First-principles data

We ran PBEsol, with HSE06's band energies on cesium hydride (CsH) (space group Pm-3m) (carriers: holes) and found that its μ$_{h}$ (best axis, full matrix elements) is 140 cm2/V·s, its hole weighted mobility μ$_{w}$ (mobility × DOS mass^(3/2)) is 48 cm2/V·s, its hole momentum relaxation time is 41 fs, its percentage of p-type resistivity from acoustic phonons is 10 % and its hole density-of-states effective mass (HSE06 bands) is 0.50 m_0.
We ran PBEsol, with HSE06's band energies on lithium beryllium aluminum telluride (LiBe$_{2}$AlTe$_{4}$) (space group I-4) (carriers: holes) and found that its μ$_{h}$ (best axis, full matrix elements) is 180 cm2/V·s, its in-plane hole mobility (ab plane of a tetragonal, trigonal or hexagonal crystal) is 180 cm2/V·s, its μ$_{h}$ along c (tetragonal, trigonal or hexagonal) is 180 cm2/V·s, its hole weighted mobility μ$_{w}$ (mobility × DOS mass^(3/2)) is 110 cm2/V·s, its hole momentum relaxation time is 56 fs and its magnitude of the Seebeck coefficient at a hole concentration of 10¹⁸ cm⁻³ in that model is 410 μV K⁻¹.